formula; space group; case; method; remark; result; expt.
TiCr2S4; C2/m; -; AM05; doubtful: it includes the strain energy of another functional's geometry; formation energy -0.93 eV per atom; -
ordered Cs0.5Rb0.5I; R-3m; -; GGA-PBE; -; "elastic constant C13 7.10 GPa; elastic constant C33 12.59 GPa; elastic constant C44 6.80 GPa"; -
ordered Sn0.5Ge0.25Si0.25(11-20) surface; R3m; d_slab = 4.3 Å, hydrogen termination; RPBE; -; electron affinity 3.00 eV; -
NiPdIr2Ge4; Pm; -; DFT-LDA; -; volume 14.8 Å³ per atom; -
ordered TiSi0.5Ge0.5; Pmmm; Si-site Ga, dopant: Ga, 12.5%; GGA-PBEsol; -; density of states within about 0.4 eV of the Fermi level 0.631 states/eV per atom; -
rock-salt titanium carbide(001) surface; Fm-3m; 8.6 Å thick film; vdW-DF-C09; doubtful: it includes the strain energy of another functional's geometry; surface energy 2.27 J/m²; TiC (Fm-3m): mean surface energy 1.19 J/m² (polycrystal)
ordered GaP0.6As0.4(11-20) surface; R3m; 4.0 Å thick film; r2SCAN meta-GGA; -; surface energy 0.63 J/m²; -
Al3BN4; -; 2D slab; PET-OMat-S (machine-learned potential); -; highest zone-centre vibration of the computed cell 1026 cm⁻¹; -
GaAl3As3Bi; R3m; neutral Al vacancy defect (next to 1 As and 3 Bi), 32 atoms per supercell; optB88-vdW; doubtful: the moment doesn't fit the electron count, so bands are partly filled on this k-mesh; "net spin moment of the cell 0.578 μB; largest spin moment on one atom 0.104 μB"; -
MoTiN2; P-3m1; -; GGA-PBE; doubtful: it includes the strain energy of another functional's geometry; formation energy -0.95 eV per atom; -
CoNiB; Ima2; (010) surface, 4.9 Å film; GGA-PBEsol; -; work function 4.43 eV; -
CdSb; Pbca; (010) surface, 8.2 Å film; r2SCAN meta-GGA; -; ionization potential 4.63 eV; -
Zn2CdO3(11-20) surface; P3m1; 8.4 Å thick film; GGA-PBE; -; ionization potential 5.75 eV; -
GeSi2N4; Pm; neutral N vacancy defect (site 3 of 8), 28 atoms per supercell; HSE06 hybrid DFT; -; "calculated widest gap near the Fermi level 2.033 eV; calculated gap between filled and empty levels 0.000 eV"; -
ordered CuBr0.5Cl0.5; P-4m2; -; r2SCAN meta-GGA; -; volume 20.9 Å³ per atom; -
BaS3 (barium trisulfide); P-42_1m; -; GGA-PBEsol; -; "lattice constant a 6.807 Å; lattice constant c 4.110 Å"; a = 6.871, c = 4.168 Å (single crystal, X-ray diffraction)
Heusler SnMnNi2(110) surface; Fm-3m; 4.3 Å thick film; GGA-PBE; -; "density of states within about 0.2 eV of the Fermi level 0.792 states/eV per atom; spin polarisation near the Fermi level -17.38 %; largest spin moment on one atom 3.699 μB"; -
Nb2C (diniobium carbide); P-3m1; (10-10) surface plane, 16.3 Å thick film; GGA-PBE; -; work function 3.27 eV; -
AuCuSn2; P-3m1; (11-20) surface, 4.3 Å film; DFT-LDA; -; density of states within about 0.2 eV of the Fermi level 0.515 states/eV per atom; -
TiTaNbC3; I4mm; -; MACE-MPA-0 (machine-learned potential); without LO-TO splitting; highest zone-center phonon frequency 658 cm⁻¹; -
Mo2S3Se; C2/m; sheet, 1 layer; DFT-LDA; -; cleavage energy 0.33 J/m²; -
ordered Ge0.75Si0.25O2; C2; Ge-site In (site 2 of 2), substitution level 1/6; PBEsol+D3(BJ); -; "net spin moment of the cell 1 μB; largest spin moment on one atom 0.235 μB"; -
ordered AlP0.8As0.2(100) surface; I-4; 13.1 Å thick film; HSE06@PBE; -; ionization potential 5.50 eV; -
wurtzite InAs; P63mc; (11-20) surface, 6.5 Å film; GGA-PBE; -; surface energy 0.43 J/m²; InAs (F-43m): surface energy 0.43 J/m² (single crystal, (110) face, indentation)